Simulation summary

At the r2SCAN+rVV10 level, InYTe2 (C2/m) shows an elastic constant (C46) of -2.8 GPa.
At the r2SCAN+U level, MoInCa2O6 (C2/m) shows an elastic constant (C46) of -6.8 GPa.
According to r2SCAN+U, FeV3P6O24 (R3) has an elastic constant (C11) of 135 GPa, an elastic constant (C12) of 12.2 GPa, an elastic constant (C13) of 45.0 GPa, an elastic constant (C33) of 89.6 GPa, an elastic constant (C44) of 43.7 GPa and an elastic constant (C14) of -6.2 GPa.
According to r2SCAN+rVV10, UO5Se (P2_1/m) has an elastic constant (C11) of 145 GPa, an elastic constant (C12) of 32.4 GPa, an elastic constant (C13) of 0.6 GPa, an elastic constant (C22) of 94.9 GPa, an elastic constant (C23) of 18.3 GPa and an elastic constant (C33) of 45.9 GPa.
At the r2SCAN level, Pd2Ba2Si (Fdd2) shows an elastic constant (C44) of 18.8 GPa, an elastic constant (C55) of 15.6 GPa and an elastic constant (C66) of 27.4 GPa.
According to r2SCAN, Rh4FeTiMg2 (P4/mmm) has an elastic constant (C11) of 293 GPa, an elastic constant (C12) of 114 GPa, an elastic constant (C13) of 119 GPa, an elastic constant (C33) of 285 GPa, an elastic constant (C44) of 91.0 GPa and an elastic constant (C66) of 83.0 GPa.
At the r2SCAN level, Ga8Pt2Ir (C2/m) shows an elastic constant (C11) of 182 GPa, an elastic constant (C12) of 88.7 GPa, an elastic constant (C13) of 84.6 GPa, an elastic constant (C22) of 114 GPa, an elastic constant (C23) of 105 GPa and an elastic constant (C33) of 216 GPa.
At the r2SCAN level, ordered Mg0.6Zn0.4 (P4_2/mnm) shows an elastic constant (C11) of 79.7 GPa, an elastic constant (C12) of 52.7 GPa, an elastic constant (C13) of 26.2 GPa, an elastic constant (C33) of 118 GPa, an elastic constant (C44) of 27.6 GPa and an elastic constant (C66) of 35.0 GPa.
According to r2SCAN, ZrPN3 (C2/c) has an elastic constant (C11) of 383 GPa, an elastic constant (C12) of 115 GPa, an elastic constant (C13) of 108 GPa, an elastic constant (C22) of 291 GPa, an elastic constant (C23) of 154 GPa and an elastic constant (C33) of 430 GPa.
According to r2SCAN, LaRu2As2 (P4/nmm) has an elastic constant (C11) of 223 GPa, an elastic constant (C12) of 126 GPa, an elastic constant (C13) of 113 GPa, an elastic constant (C33) of 230 GPa, an elastic constant (C44) of 59.2 GPa and an elastic constant (C66) of 49.1 GPa.
According to r2SCAN, In3AgSr2 (Cm) has an elastic constant (C46) of 7.2 GPa.
At the r2SCAN level, Cu2Sr4BaN4 (P4/ncc) shows an elastic constant (C11) of 85.8 GPa, an elastic constant (C12) of 42.6 GPa, an elastic constant (C13) of 33.5 GPa, an elastic constant (C33) of 116 GPa, an elastic constant (C44) of 21.8 GPa and an elastic constant (C66) of 30.0 GPa.
According to r2SCAN, Ru5NiSc6 (Immm) has an elastic constant (C44) of 48.5 GPa, an elastic constant (C55) of 86.3 GPa and an elastic constant (C66) of 48.8 GPa.
At the r2SCAN level, InLaPO (R-3m) shows an elastic constant (C11) of 150 GPa, an elastic constant (C12) of 53.5 GPa, an elastic constant (C13) of 47.3 GPa, an elastic constant (C33) of 141 GPa, an elastic constant (C44) of 42.3 GPa and an elastic constant (C14) of -8.7 GPa.
At the r2SCAN level, AlCu2Y2 (Immm) shows an elastic constant (C44) of 27.9 GPa, an elastic constant (C55) of 29.9 GPa and an elastic constant (C66) of 63.0 GPa.
At the r2SCAN level, Bi8La10O27 (P1) shows an elastic constant (C11) of 139 GPa, an elastic constant (C12) of 48.4 GPa, an elastic constant (C13) of 46.7 GPa, an elastic constant (C22) of 79.5 GPa, an elastic constant (C23) of 40.9 GPa and an elastic constant (C33) of 92.5 GPa.
According to r2SCAN+rVV10, BeCdTe2 (P-4m2) has an elastic constant (C11) of 83.9 GPa, an elastic constant (C12) of 23.3 GPa, an elastic constant (C13) of 40.8 GPa, an elastic constant (C33) of 79.0 GPa, an elastic constant (C44) of 27.8 GPa and an elastic constant (C66) of 14.6 GPa.
At the r2SCAN level, Ga2Mn3Ho3Si (P-62m) shows an elastic constant (C11) of 137 GPa, an elastic constant (C12) of 38.6 GPa, an elastic constant (C13) of 56.4 GPa, an elastic constant (C33) of 131 GPa and an elastic constant (C44) of 79.9 GPa.
At the r2SCAN level, CuLa2Ge (P2_1/m) shows an elastic constant (C44) of 32.0 GPa, an elastic constant (C55) of 17.6 GPa, an elastic constant (C66) of 26.9 GPa, an elastic constant (C15) of -4.9 GPa, an elastic constant (C25) of -3.8 GPa and an elastic constant (C35) of -3.8 GPa.
According to r2SCAN, Cr2K2O7 (C2/c) has an elastic constant (C44) of 6.8 GPa, an elastic constant (C55) of 12.6 GPa, an elastic constant (C66) of 8.5 GPa, an elastic constant (C15) of -3.4 GPa, an elastic constant (C25) of -4.8 GPa and an elastic constant (C35) of 5.1 GPa.
At the r2SCAN+rVV10 level, ScSeBr (Pmmn) shows an elastic constant (C11) of 89.8 GPa, an elastic constant (C12) of 19.2 GPa, an elastic constant (C13) of 9.7 GPa, an elastic constant (C22) of 123 GPa, an elastic constant (C23) of 11.1 GPa and an elastic constant (C33) of 25.2 GPa.
According to r2SCAN, Cs2NaFeC6N6 (P2_1/c) has an elastic constant (C44) of 7.0 GPa, an elastic constant (C55) of 5.7 GPa, an elastic constant (C66) of 12.5 GPa, an elastic constant (C15) of -0.4 GPa, an elastic constant (C25) of -0.2 GPa and an elastic constant (C35) of -0.1 GPa.
According to r2SCAN, CrAl3Mg2S8 (R-3m) has an elastic constant (C11) of 152 GPa, an elastic constant (C12) of 59.6 GPa, an elastic constant (C13) of 49.8 GPa, an elastic constant (C33) of 165 GPa, an elastic constant (C44) of 34.0 GPa and an elastic constant (C14) of 17.0 GPa.
According to r2SCAN, GaInMg2Sc2 (P-6m2) has an elastic constant (C11) of 128 GPa, an elastic constant (C12) of 41.5 GPa, an elastic constant (C13) of 35.3 GPa, an elastic constant (C33) of 111 GPa and an elastic constant (C44) of 50.8 GPa.